With r²SCAN, we obtain for CuPd4Ba2Ge3 [P-4m2] a hyperbolic window width of 0.00 eV and a mean interband ε″ (800–2500 nm) of 31.
Calculations on AuV4GeC2 [P-6m2] with r²SCAN yield a hyperbolic window width of 0.00 eV and a mean interband ε″ (800–2500 nm) of 45.
Calculations on Ni3Sn-type LaAl3 [P63/mmc] with r²SCAN yield a hyperbolic window width of 0.00 eV and a mean interband ε″ (800–2500 nm) of 36.
With r²SCAN, we obtain for IrNi2Mn [I-4m2] a hyperbolic window width of 0.00 eV and a mean interband ε″ (800–2500 nm) of 70.
Calculations on Zn2Ca3 [P42/mnm] with r²SCAN yield a hyperbolic window width of 0.00 eV and a mean interband ε″ (800–2500 nm) of 51.
Calculations on Rh5Mg6 [Immm] with r²SCAN yield a hyperbolic window width of 0.00 eV and a mean interband ε″ (800–2500 nm) of 33.
Calculations on CaPd2Al [P63/mmc] with r²SCAN yield a hyperbolic window width of 0.00 eV and a mean interband ε″ (800–2500 nm) of 19.
With r²SCAN, we obtain for ScPdBaS3 [Cmcm] a hyperbolic window width of 0.30 eV and a mean interband ε″ (800–2500 nm) of 5.1.
Calculations on Ga3RuSc3 [C2/m] with r²SCAN yield a hyperbolic window width of 0.00 eV and a mean interband ε″ (800–2500 nm) of 36.
Calculations on Zn3Pt2Y3 [P-62m] with r²SCAN yield a hyperbolic window width of 0.00 eV and a mean interband ε″ (800–2500 nm) of 49.
With r²SCAN, we obtain for AlRu2LaC [Cmcm] a hyperbolic window width of 0.00 eV and a mean interband ε″ (800–2500 nm) of 33.
Calculations on Mo4W5Ta4 [C2/m] with r²SCAN yield a hyperbolic window width of 0.00 eV and a mean interband ε″ (800–2500 nm) of 39.